DFT results

According to PBEsol on HSE06 geometries, a defect pair of a hafnium-for-lanthanum substitution and a nitrogen-for-oxygen substitution in hexagonal La2O3 [#164] (charge +1, spin 1/2, on the O site with 6 La at a mean 2.73 Å, about C1 symmetry, nucleus: La with 6 O at 2.36 to 2.77 Å and 1 N at 2.65 Å, 2.65 Å from the atom with the most spin) (remark: this charge is never the stable one) has an integrated spin magnetization in the atom's Voronoi volume of 0.041 electrons. At the harmonic transition-state theory on optB88-vdW//rev-vdW-DF2 level, the reaction Ti(N(CH3)2)2Cl2* → Ti(CH3NCH2)(N(CH3)2)Cl2* + H* on Al-terminated γ-TiAl(110) precovered with 6.6 H per nm² (1.37 nm² cell) (remark: the same calculation in rev-vdW-DF2 missed its lab check on clean surfaces' barriers; the layer has a lower arrangement that the search missed; counts from the reactant's rearranged layer; the top may be too high, as its layer is in a higher form than the reactant's; may be too fast, as any rise to the separated fragments isn't counted) shows a log10(reaction probability per collision from the gas) at 300 °C, site blocking by the layer ignored of 0.0. At the r²SCAN on HSE06 geometries level, an iron-for-titanium substitution in rutile (TiO2) (charge -1, spin 5/2, about D2h symmetry, nucleus: Ti with 6 O at 1.90 to 2.05 Å, 3.51 Å from the atom with the most spin, mean of 4 alike) shows an integrated spin magnetization in the atom's Voronoi volume of 0.016 electrons. According to r2SCAN meta-GGA, interstitial Ta in Nb2N [P-31m] (remark: not checked against measurements; a lower, disordered structure isn't counted; it pushes an atom of Nb off its site) has a Ta defect formation energy (reference: elemental bulk Ta) of 7.85 eV. At the HSE06 on r²SCAN geometries level, a Zn atom (bonded to 4 O; 3.81 Å from the defect) at an O vacancy with one H 2.1 Å away (charge -1; as H on metal; the missing O was bonded to 1 Ga and 3 Zn; the metals nearest to the vacant site are Ga at 1.7 Å, Zn at 1.8 Å, Zn at 2.0 Å, Zn at 2.6 Å and Zn at 2.7 Å) in amorphous InGaZnO4 generated with a cooling rate of 270 K/ps (remark: such values missed their lab check; a learned potential made the glass; it may ionize in a larger cell; metals trap two of the electrons, and in HSE06 such forms are almost never as stable as charge +1; includes a lasting rearrangement of the glass) shows a ⁶⁷Zn NMR quadrupolar coupling parameter C_Q of 31.0 MHz. At the ωB97X-D3(BJ) level, gaseous Zr(NHtBu)(OMe)3 (name: (tert-butylamido)trimethoxozirconium) shows a largest oxygen–zirconium–oxygen bond angle of 111 °. At the r2SCAN meta-GGA level, interstitial N at the coincidence interface of Pnma NiSi(010) with Ta-terminated WC-type TaN(0001) (most favorable segregation site, 1 solute per 1.42 nm², supercell with 5:19 surface cells, rotation angle 7.4°, in-plane strains in TaN of 3.5% and -3%) (remark: an idealized interface, with no sites tried inside the TaN) shows a Voronoi polyhedral volume of the N solute atom of 10.6 Å³. According to DFT (PBEsol), polar orthorhombic (Pca21) Hf0.5Zr0.5O2 with Ba on 3.12% of the cation sites and W on 3.12% of the cation sites (stress-free, one quasi-random Hf15Zr15BaWO64 cell, uniform polarization reversal with the polar and spacer layers swapping roles) (remark: not checked against measurements) has an energy barrier for polarization reversal of 46.9 meV per formula unit, a ΔE between final and initial polarization states, E_final − E_initial, with dopants kept on their original sites of 0.3 meV per formula unit and a half the switched polarization along c of 52.7 μC cm⁻². According to LDA on r²SCAN+rVV10 geometries, a shorted FeCAP made of (001)-oriented Pca21 Hf0.5Zr0.5O2 and (111)-oriented, tantalum-terminated TaN electrodes (8 cation planes thick, ordered alloy, rock-salt TaN strained to fit the film, abrupt single-domain model, polarization counted from cubic fluorite, with 1 O removed for each outermost cation at its top interface, polarized away from the top interface) (remark: not checked against measurements; an electrode reconstructed in the reference capacitor; includes any change in the interface's reconstruction) has an uncorrected energy cost of removing oxygen from the stoichiometric interface, with O2 at 0 K as reference of 5.20 eV per O removed. According to rev-vdW-DF2, phosphorus interstitial in the subsurface region of Pd(111) (P in its lowest-energy position at 2.15–4.3 Å depth, 1.7 atoms nm⁻²) has a height h of P above the top atoms of the bare surface of -3.23 angstrom, a d_min(P–Pd) of 2.17 angstrom and a partial charge on P from Bader analysis of 0.74 e. At the rev-vdW-DF2 level, Si2Cl6* → SiCl2SiCl3* + Cl* on F-precovered, Si-terminated TaSi2(10-12) (15.7 F/nm²) (surface cell area 1.53 nm²) (remark: this method missed its lab check on clean surfaces' barriers; the surface itself rearranges; the layer rearranges into a lower form than its reference; the layer has a lower arrangement that the search missed; the barrier may be far too high, as the path may not begin at the reactant's lowest pose; counts from the reactant's rearranged layer; the top may be too high, as its layer is in a higher form than the reactant's; the search may have missed a lower arrangement of the layer; may include a further rebuilding of the surface; no saddle was found on the path) shows an energy barrier of the proposed pathway from the adsorbed reactant of 2.38 eV. At the r2SCAN meta-GGA level, GaSb (F-43m) with Mg on 3.12% of the Ga sites (5.5×10²⁰ cm⁻³) (periodic array of neutral dopants, at the undoped r2SCAN+rVV10 lattice, no spin-orbit coupling) (remark: not checked against measurements) shows a distance of E_F below the VB edge (undoped host, equal number of holes, jellium countercharge) of 0.253 eV.